Simulation summary

| Crystal | System | Theory | Remark | Result |
|---|---|---|---|---|
| α-cristobalite SiO2(101) surface with 4.9 Si-H groups per nm² | reaction MoOCl4 → MoOCl4* (with its Mo=O added across a bond of the surface's Si, which opens), 1.63 nm² cell | r2SCAN+rVV10 | - | length of the new Mo-O bond in the product 1.88 Å; length of the new O-Si bond in the product 1.65 Å |
| amorphous WO3 slab with a surface OH density of 4.1 per nm², modeling the native oxide on tungsten | reaction O-H* + MoO2(acac)2 → O-MoO2(acac)* + Hacac (MoO2(acac)2 = bis(acetylacetonato)dioxomolybdenum), 1.46 nm² cell | r2SCAN+rVV10 | one patch of a glass that a learned potential made | length of the new Mo-O bond in the product 1.97 Å |
| amorphous TiO2 with 4.1 OH per nm² | reaction O-H* + MoOCl4 → O-MoOCl3* + HCl, 1.46 nm² cell | r2SCAN+rVV10 | one patch of a glass that a learned potential made | length of the new Mo-O bond in the product 1.76 Å |
| amorphous Ta2O5 surface with an OH density of 4.7 nm⁻² | reaction Mo(cht)(CO)3 → Mo(cht)(CO)2* + CO (Mo(cht)(CO)3 = tricarbonyl(cycloheptatriene)molybdenum), 1.27 nm² cell | r2SCAN+rVV10 | one patch of a glass that a learned potential made; other bonds change too; the slab has a lower form | length of the new Mo-O bond in the product 2.23 Å |